the (10$\bar{1}$0) Bi$_{2}$SY$_{3}$ surface (P$\bar{3}$m1) (t$_{film}$ = 14.6 Å) was studied in GGA-PBEsol (remark: doubtful), where its DOS near E$_{F}$ (about ±0.2 eV) equals 0.435 states/eV per atom. the (110) Mg$_{3}$Ru$_{2}$Y$_{4}$ surface (P2/m) (t$_{film}$ = 6.8 Å) was studied in AM05, where its DOS near E$_{F}$ (about ±0.2 eV) equals 0.693 states/eV per atom. The (100) surface of Ti5Te (Cmmm) (6.0 Å film) was studied in r2SCAN+SOC, where its DOS near E$_{F}$ (about ±0.2 eV) equals 1.302 states/eV per atom. Within GGA-PBEsol, the (110) surface of TaCu (P4/nmm) (7.9 Å film) is found to have a DOS near E$_{F}$ (about ±0.2 eV) of 0.840 states/eV per atom. The (110) surface of Y5CuTe4 (I4/m) (20.1 Å film) was studied in vdW-DF3-opt1 (remark: doubtful: the average over energy may be far from the value at the Fermi level itself, and can even change the other way), where its DOS near E$_{F}$ (about ±0.2 eV) equals 0.502 states/eV per atom. Within HISS, the (010) surface of YWO4 (C2/c) (5.5 Å film) (remark: doubtful: the cell's symmetry or starting geometry may have kept it from a lower structure) is found to have a DOS near E$_{F}$ (about ±0.2 eV) of 0.309 states/eV per atom. Within r²SCAN, S$_{4}$Te$_{2}$VZr$_{2}$ (Cm) is found to have a DOS near E$_{F}$ (about ±0.2 eV) of 0.394 states/eV per atom, a spin polarization near E$_{F}$ of 67.25 % and a highest spin moment of any atom of 1.482 Bohr magnetons. the (11$\bar{2}$0) CSnV$_{2}$ MAX phase surface (t$_{film}$ = 6.2 Å) was studied in r2SCAN+D3(BJ)-ATM+SOC, where its DOS near E$_{F}$ (about ±0.2 eV) equals 0.805 states/eV per atom. Within HSE, the (100) CuSb$_{2}$Y surface (P4/nmm) (t$_{film}$ = 8.5 Å) is found to have a DOS near E$_{F}$ (about ±0.2 eV) of 0.303 states/eV per atom. the (110) As$_{2}$La$_{4}$STe surface (Imma) (t$_{film}$ = 15.3 Å) was studied in HSE, where its DOS near E$_{F}$ (about ±0.2 eV) equals 0.389 states/eV per atom. Within HISS, the (100) BaPdSi$_{3}$ surface (I4mm) (t$_{film}$ = 6.6 Å) is found to have a DOS near E$_{F}$ (about ±0.2 eV) of 0.468 states/eV per atom. IrYZn (Cmcm) was studied in r²SCAN, where its DOS near E$_{F}$ (about ±0.2 eV) equals 0.462 states/eV per atom.